Computed values

## Co3 Nb2 O8 (P-1, no. 2)
DFT (r2SCAN) results
remark: doubtful: two programs disagree under PBEsol
magnetization M: 0.69 μB per atom

## N1 P5 Rb2 (Fmmm, no. 69)
DFT (r2SCAN) results
remark: doubtful
average electronic part of the relative permittivity: 4.978
direction-averaged n(0): 2.231